Computed values

Task: estimate the G0W0@ωB97X-D3(BJ)//ωB97X-D3(BJ) result for gaseous RhCl(CO)3 (name: tricarbonylchlororhodium) (remark: not checked against measurements).
Answer: EB of occupied level 7 (numbered from the HOMO, degenerate levels grouped) 11.9 eV, EB of occupied level 8 (numbered from the HOMO, degenerate levels grouped) 15.4 eV, EB of occupied level 9 (numbered from the HOMO, degenerate levels grouped) 16.8 eV, EB of occupied level 10 (numbered from the HOMO, degenerate levels grouped) 17.3 eV, EB of occupied level 11 (numbered from the HOMO, degenerate levels grouped) 17.7 eV and EB of occupied level 12 (numbered from the HOMO, degenerate levels grouped) 19.9 eV